First-principles data

* Ga4AlPAs4 in Cm, no. 8: GGA-PBE theoretical width of the largest electronic gap close to E_F 1.021 eV, theoretical HOMO-LUMO gap 1.021 eV